Calculated properties

formula & symmetry & system & method & remark & result \\
\hline
hexagonal ZrCuAl & P-6m2 & neutral Cu on the Al site, calculated in a cell of 36 atoms & GGA-PBEsol & - & density of electronic states g(E) within roughly 0.4 eV on either side of the Fermi level 0.699 states/eV per atom \\
tetragonal TiRu$_{5}$Al$_{4}$ & P4/mmm & neutral Ru on the Al site (site 1 of 2), vs. pure elements, 40 atoms/cell & r2SCAN meta-GGA & doubtful & formation energy 2.25 eV \\
CaTiF6 & - & (001) film, about 8 Å thick, with Br for the outermost F & rev-vdW-DF2 & - & calculated minimum direct band gap 2.687 eV \\
tetragonal ZrNiGe$_{2}$ & P4/nmm & - & BLYP & - & density of electronic states g(E) within roughly 0.4 eV on either side of the Fermi level 0.646 states/eV per atom \\
rhombohedral KTlCl$_{2}$ & R-3m & neutral vacancy on the K sublattice, vs. pure elements, 28 atoms/cell & HSE06 hybrid DFT & doubtful: it includes the strain energy of another functional's geometry & formation energy 5.00 eV \\
tetragonal Ta$_{2}$Cr (001) surface & I4/mmm & 4.8-Å-thick slab & r2SCAN+rVV10 & - & density of electronic states g(E) within roughly 0.2 eV on either side of the Fermi level 0.737 states/eV per atom \\
K2CuBrCl6 & I4/mmm & - & GGA-PBEsol & - & electron effective mass 0.23 mₑ \\
monoclinic TaNb$_{5}$S$_{8}$ & Pm & - & DFT-LDA & - & calculated E$_{g}$ 0.00 eV \\
tetragonal ZrWCoSi$_{2}$ & I-4m2 & - & HSE06 hybrid DFT & doubtful: it includes the strain energy of another functional's geometry & heat of formation -0.39 eV per atom \\
Sc8Si4TeSe3 & R-3m & - & r2SCAN meta-GGA & - & atomic volume 21.3 Å3/atom \\
La2Ni3ZnSi4 & P-4m2 & neutral Si-on-Ni antisite (4-fold site), 30-atom cell & HSE06 hybrid DFT & - & density of electronic states g(E) within roughly 0.4 eV on either side of the Fermi level 0.267 states/eV per atom \\
D019 Ti3Sn & P63/mmc & Li substituting for Sn, 1 in 6 & rMS-RPBEl & - & density of electronic states g(E) within roughly 0.4 eV on either side of the Fermi level 1.108 states/eV per atom \\
wolframite-type GaTaO$_{4}$ & P2/c & Na on the Ta site, 1-in-8 replacement & r2SCAN+rVV10 & - & substitutional energy 13.46 eV \\
triclinic Sc$_{6}$As$_{2}$Te$_{3}$Se & P-1 & Cl on the Te site (site 1 of 2), 1-in-9 replacement & r2SCAN meta-GGA & - & unit cell dimension a 3.973 Å; lattice parameter b 8.084 Å; lattice parameter c 9.011 Å; average nearest-neighbor distance at the 6-coordinate dopant site 3.032 Å; relative change in mean atomic volume -0.730 % \\
monoclinic Sn$_{3}$GeSe$_{4}$ & Pm & Al on the Ge site, 1-in-4 replacement & HSE06 hybrid DFT & - & calculated widest band gap in the vicinity of the Fermi level 0.409 eV; calculated electronic gap between occupied and empty levels 0.000 eV \\
tetragonal Fe$_{2}$ZrSi$_{2}$ (100) surface & I4/mmm & 7.6-Å-thick slab & optB88-vdW & - & density of electronic states g(E) within roughly 0.2 eV on either side of the Fermi level 0.863 states/eV per atom; spin polarisation near the Fermi level -33.77 %; largest single-site spin moment (m$_{max}$) 1.540 μB \\